CdGeAsP (No. 9) by r2SCAN shifted to the HSE06 gap → long-wavelength index of refraction 3.38, high-frequency dielectric constant 11.4, n(589 nm) 4.27, birefringence in the long-wavelength limit 0.041, optical birefringence at 589 nm 0.187, direct optical absorption onset E_onset at 1 μm⁻¹ 1.27 eV
CsNa2Pb2Br7 (No. 139) by r2SCAN shifted to the HSE06 gap+SOC → long-wavelength index of refraction 2.14, high-frequency dielectric constant 4.58, n(589 nm) 2.39, birefringence in the long-wavelength limit 0.111, optical birefringence at 589 nm 0.190, direct optical absorption onset E_onset at 1 μm⁻¹ 1.62 eV
YTeO3(NO3) (No. 64) by r2SCAN+rVV10 shifted to the HSE06 gap → long-wavelength index of refraction 1.84, high-frequency dielectric constant 3.38, n(589 nm) 1.88, birefringence in the long-wavelength limit 0.095, optical birefringence at 589 nm 0.103, Abbe coefficient 32
Fe3BO6 (Pnma) by r2SCAN+U shifted to the HSE06 gap → long-wavelength index of refraction 2.17, high-frequency dielectric constant 4.72, n(589 nm) 2.28, birefringence in the long-wavelength limit 0.055, optical birefringence at 589 nm 0.069, Abbe coefficient 14
La2FeN3 (C2/c) by r2SCAN shifted to the HSE06 gap → long-wavelength index of refraction 3.12, high-frequency dielectric constant 9.74, n(589 nm) 4.02, birefringence in the long-wavelength limit 0.129, optical birefringence at 589 nm 0.216, direct optical absorption onset E_onset at 1 μm⁻¹ 1.77 eV
NpO3F2 (No. 12) by r2SCAN+rVV10 shifted to the HSE06 gap → long-wavelength index of refraction 2.04, high-frequency dielectric constant 4.16, n(589 nm) 2.52, birefringence in the long-wavelength limit 0.851, optical birefringence at 589 nm 1.753, direct optical absorption onset E_onset at 1 μm⁻¹ 2.18 eV
Sm3CoAlS7 (No. 173) by r2SCAN shifted to the HSE06 gap → long-wavelength index of refraction 2.49, high-frequency dielectric constant 6.19, n(589 nm) 2.73, birefringence in the long-wavelength limit 0.083, optical birefringence at 589 nm 0.434, direct optical absorption onset E_onset at 1 μm⁻¹ 2.18 eV
K3NaAg2Sb2 (No. 6) by r2SCAN+rVV10 shifted to the HSE06 gap → long-wavelength index of refraction 2.78, high-frequency dielectric constant 7.76, n(589 nm) 3.99, birefringence in the long-wavelength limit 0.534, optical birefringence at 589 nm 1.594, direct optical absorption onset E_onset at 1 μm⁻¹ 1.92 eV
Na3TeF (Pm-3m) by r2SCAN shifted to the HSE06 gap → long-wavelength index of refraction 1.98, high-frequency dielectric constant 3.93, n(589 nm) 2.08, Abbe coefficient 14, direct optical absorption onset E_onset at 1 μm⁻¹ 3.51 eV, calculated onset–gap separation (E_onset − E_gap) 0.31 eV
K2CdPb (No. 63) by r2SCAN shifted to the HSE06 gap → long-wavelength index of refraction 3.80, high-frequency dielectric constant 14.4, n(589 nm) 2.82, birefringence in the long-wavelength limit 0.921, optical birefringence at 589 nm 1.057, direct optical absorption onset E_onset at 1 μm⁻¹ 0.46 eV
C15H11AsOS2 (No. 9) by r2SCAN+rVV10 shifted to the HSE06 gap → long-wavelength index of refraction 1.92, high-frequency dielectric constant 3.70, n(589 nm) 2.02, birefringence in the long-wavelength limit 0.157, optical birefringence at 589 nm 0.234, Abbe coefficient 11
NaHBrCl (No. 8) by r2SCAN+rVV10 shifted to the HSE06 gap → long-wavelength index of refraction 1.67, high-frequency dielectric constant 2.80, n(589 nm) 1.70, birefringence in the long-wavelength limit 0.289, optical birefringence at 589 nm 0.314, Abbe coefficient 36